Calculations on the (301) surface of Ni5Ir4 [I4/mmm] with r²SCAN yield a surface energy per unit area of 2.22 J/m^2.
Calculations on orthorhombic TaAgK2Te4 [Fddd] with r2SCAN+rVV10 yield a magnetic moment of 0.00 μB per atom.
With HSE06, we obtain for SiTe8S7O32 [P1] a magnetic moment of 0.00 μB per atom.
With r2SCAN+rVV10, we obtain for trigonal Cu2Li5Ge2 [P-3m1] a rigidity modulus of 42 GPa and a modulus of elasticity of 97 GPa.
With HSE06, we obtain for monoclinic GaCa2Se4 [P2_1/c] a calculated VBM–CBM gap of 1.48 eV.
Calculations on monoclinic TlLi2Br5 [Cm] with r2SCAN+rVV10 yield a theoretical density of 3.76 g/cm³, an energy relative to competing phases of 81 meV per atom and a cohesive energy (E_coh) of 2.70 eV/atom.
Calculations on cubic Rh2MnO4 [Fd-3m] with r2SCAN+rVV10 yield a maximum local moment m_max of 3.91 μB, a magnetization of 0.00 T and an energy of the lowest non-ferromagnetic order relative to the ferromagnetic state of -18 meV per magnetic atom.
With r²SCAN, we obtain for the tetragonal Nb3B2 (310) surface [P4/mbm] a surface energy per unit area of 3.39 J/m^2.
With r²SCAN, we obtain for tetragonal ZnMgSi2As4 [I-4] a theoretical density of 4.12 g/cm³, an energy relative to competing phases of 13 meV per atom and a cohesive energy (E_coh) of 3.33 eV/atom.
With r2SCAN, for its lowest face, we obtain for orthorhombic Sn3Pd5 [Cmmm] a γs of 0.88 J/m^2 and a workfunction ϕ of 4.38 eV.
With r²SCAN, we obtain for Cu2CdGeTe2S2 [Pmn21] a theoretical density of 5.49 g/cm³, an energy relative to competing phases of 47 meV per atom and a cohesive energy (E_coh) of 3.23 eV/atom.
Calculations on the monoclinic Bi2SrK (100) surface [C2/m] with r²SCAN yield a vacuum work function of 2.23 eV.
Calculations on the hexagonal Sn3Ba (30-31) surface [P6_3/mmc] with r²SCAN yield a vacuum work function of 3.07 eV.
Calculations on the monoclinic ScTaP2O12S (11-1) surface [Cc] with r²SCAN (remark: may be polar) yield a surface energy per unit area of 0.89 J/m^2.
With r²SCAN, we obtain for orthorhombic Ir2Y2Ge [Immm] a rigidity modulus of 43 GPa and a modulus of elasticity of 117 GPa.
Calculations on scheelite SrWO4 [I41/a] with an estimate of Ce³⁺'s light (r2SCAN+U ΔSCF and a learned potential's force constants, scaled to measurement) yield an est. Ce(III) 5d-to-4f transition energy in emission of 3.47 eV.
With r²SCAN, we obtain for Y2Si3O3N4 melilite a theoretical density of 4.30 g/cm³, an energy relative to competing phases of 26 meV per atom and a cohesive energy (E_coh) of 6.50 eV/atom.
Calculations on rhombohedral Al2Ca3O6 [R-3] with HSE06 yield a magnetic moment of 0.00 μB per atom.
Calculations on α-Cu2BaS2 with r2SCAN+rVV10 yield a theoretical density of 5.76 g/cm³, an energy relative to competing phases of -9 meV per atom and a cohesive energy (E_coh) of 4.47 eV/atom.
Calculations on the tetragonal MnW2B2 (201) surface [P4/mbm] with r²SCAN yield a H adsorption energy (r2SCAN) of -0.92 eV, a N adsorption energy (r2SCAN) of -1.59 eV and an E_ads(H) − E_ads(N) (r2SCAN) of 0.667 eV.
Calculations on orthorhombic CoLa2O4 with r2SCAN+U yield a formation energy from the elements of -3.03 eV/atom.
Calculations on the neutral O vacancy (V_{O}) in monoclinic In2Co2GeO8 [C2/m] with r²SCAN yield a ΔM_tot per vacancy of 0.00 μB.
Calculations on trigonal Ge2Sb2Se5 [P-3m1] with r2SCAN+D4 yield a magnetic moment of 0.00 μB per atom.
With r2SCAN+D4, we obtain for the (01-15) surface of BiSe2 [R-3m] a vacuum work function of 4.97 eV.